Calculated properties

Formula	Symmetry	System	Method	Remark	Result
CH3NH2(ads) → CH3(ads) + NH2(ads) on η2-phase CuAl(001), Al/Cu-terminated, Miller indices referred to axes b < c < a	-	-	harmonic transition-state theory on optB88-vdW//rev-vdW-DF2	the same calculation in rev-vdW-DF2 missed its lab check on barriers	log10 kf(200 °C) in s⁻¹ -4.9; log10 kf(300 °C) in s⁻¹ -1.7; log10 kf(400 °C) in s⁻¹ 0.5; log10 kb (s⁻¹ per site, unit coverages) at 300 °C -12.6; log10 of the reactive sticking probability at 300 °C -6.8
amorphous oxide with a metal composition of In:Ga:Zn = 1:1:2	-	O atom (neighbours Zn at 1.90 Å (which has 4 O), Zn at 2.04 Å (4 O), In at 2.14 Å (5 O), In at 2.39 Å (6 O)), undefected host, quenched structure no. 8	HSE06 ΔSCF on r2SCAN geometries	not checked against measurements; a learned potential made the glass	O 1s XPS binding energy shift vs. the mean over O atoms in the defect-free film -0.04 eV
amorphous indium silicon oxide (In:Si = 5:1 in atomic ratio) with interstitial hydrogen	-	Fermi level at the conduction band edge, relative to ½H2	HSE06	a learned potential made the glass; not checked against measurements; some of its traps are shallow in r2SCAN, and may ionise in a larger cell	SD of E_form over sites (charge state -1) 0.44 eV
cubic Y2O3	Ia-3	F on O's site next to Zr on Y's site, in its lowest form at each charge	HSE06	the supercell may bias an open shell's anisotropy; not checked against measurements	minimum dE_f/dε over defect orientations for biaxial tensile strain in the (001) plane, q = +1, EF at the VBM 4 meV/%; maximum dE_f/dε over defect orientations for biaxial tensile strain in the (001) plane, q = +1, EF at the VBM 33 meV/%; dE_f/dε for uniaxial stress ∥ [110] (ε > 0 in tension, q = +1, EF = E_VBM, min. over orientations) -18 meV/%; max ∂E_form/∂ε for [110] uniaxial stress, tension positive, maximum taken over orientations, charge state q = +1, εF = VBM 45 meV/%
near-interfacial nitrogen vacancy in the Si3N4/Si(111) system	-	interface 1, depth 2.4 Å into a-Si3N4, 3 silicon neighbors	TASK	one site in one model; one charge is only metastable; the same calculation in HSE06 missed its lab check	+1/0 CTL with respect to the VBM of Si 2.25 eV
HF-induced splitting of Zn(OH)(H2O)2-SeH (ZnSe model cluster) at its Zn–Se bond under aqueous conditions	-	3 additional explicit water molecules, 1 M etchant, pathway in which the metal first binds the incoming group	ωB97M-V/C-PCM//B3LYP-D4	this method missed its lab check; the change with temperature is unreliable; the metal has fewer neighbors than in many solids, so may react far more easily than its film; the metal may hold too few waters; ωB97M-V's barriers on metals are below measured ones	log10(k_Eyring/s⁻¹) per bond at 80 °C with 1 mol/L etchant 3.3
F_i in low-density a-InGaZnO4 (ρ = 4.75 g/cm³)	-	-	HSE06	a learned potential made the glass; not checked against measurements; a lower hop is often missed; one hop doesn't show how mobile it is	SD of the lowest hop barrier over sites, F hopping at charge -1 0.44 eV
gaseous AlF3(PMe3)	-	name: trifluoro(trimethylphosphine)aluminium	G0W0@ωB97X-D3(BJ)//ωB97X-D3(BJ)	not checked against measurements	ionization energy of occupied level 8, counted from the highest, degenerate levels grouped 15.1 eV; ionization energy of occupied level 9, counted from the highest, degenerate levels grouped 15.4 eV; ionization energy of occupied level 10, counted from the highest, degenerate levels grouped 16.1 eV; ionization energy of occupied level 11, counted from the highest, degenerate levels grouped 16.2 eV; ionization energy of occupied level 12, counted from the highest, degenerate levels grouped 16.6 eV; ionization energy of occupied level 13, counted from the highest, degenerate levels grouped 19.2 eV
Al–acac bond scission in Al(acac)Cl2* yielding AlCl2* + acac* on Al-terminated NiAl(100)	-	acac: acetylacetonate	optB88-vdW//rev-vdW-DF2	this method puts whole depositions too far uphill; an adsorbate has partly split	ΔrE for separately adsorbed species 0.44 eV
substitutional P on the Si site with added H near the SiO2/4H-SiC{0001} interface	-	distance from interface 1 5.8 Å, within 4H-SiC, (0001) Si-face in contact with SiO2	TASK	one site in one model; the passivant doesn't stay bonded at the defect; the same calculation in HSE06 missed its lab check	position of the +2/0 charge transition level relative to the valence-band maximum of 4H-SiC 1.11 eV
HfZrO4	Pc	Fe on Hf's site, net spin 4 μB at charge +2 and 5 μB at charge +1, in a metastable form at charge +1	HISS	the same atoms are lower as another defect; a lower electronic state was found; the host also self-traps holes; such values missed their lab check	E_abs for hole photoemission to the valence band from q = +2 (vertical) 2.13 eV
GeTe	R3m	polar rhombohedral structure, in compression along [2-1-10], other stresses relaxed	RPBE	past the first instability in r2SCAN	true compressive stress at 14% compression 7.77 GPa; true compressive stress at 16% compression 10.1 GPa; true compressive stress at 18% compression 12.2 GPa; true compressive stress at 19% compression 12.7 GPa; true compressive stress at 19.5% compression 12.6 GPa; true compressive stress at 20% compression 10.7 GPa